DFT results

At the r2SCAN level, ThGeN (P21/m) shows a formation energy of -1.31 eV per atom.
According to r2SCAN, MgAlIO6 (No. 163) has an electron density-of-states effective mass of 0.59 mₑ, a conduction-band effective DOS at room temperature of 1.1e+19 cm⁻³, a CB1–CB2 separation of 0.52 eV, a hole effective mass of 7.4 mₑ, a hole DOS mass mdh of 23 mₑ and an effective valence band density of states (300 K) of 2.7e+21 cm⁻³.
At the r2SCAN+U level, Tutton's salt Rb2Cr(SO4)2·6H2O shows an energy separation between the spin-up and spin-down valence band maxima of 3.24 eV and an opposite-spin conduction band edge above the CBM of 0.27 eV.
At the r2SCAN level, CaYPd2Si4 (No. 38) shows a rigidity modulus of 43.9 GPa, a Young's modulus E of 116 GPa, a Poisson's ratio of 0.32, a calculated density of 5.18 g/cm³, a bulk modulus of elasticity of 107 GPa and an elastic anisotropy index Aᵁ of 0.46.